r²SCAN run on tetragonal As1 Co1 Li1 (space group P4/nmm, #129) finished: vibrational free energy (50 K) = 42 meV/atom, vibrational free energy (100 K) = 40 meV/atom, vibrational free energy (200 K) = 27 meV/atom, vibrational free energy (298 K) = 4 meV/atom, vibrational free energy (600 K) = -107 meV/atom, vibrational free energy (1000 K) = -313 meV/atom
r²SCAN run on orthorhombic strontium tetraborate (space group Pmn21, #31) finished: vibrational free energy (50 K) = 120 meV/atom, vibrational free energy (100 K) = 119 meV/atom, vibrational free energy (200 K) = 115 meV/atom, vibrational free energy (298 K) = 107 meV/atom, vibrational free energy (600 K) = 57 meV/atom, vibrational free energy (1000 K) = -56 meV/atom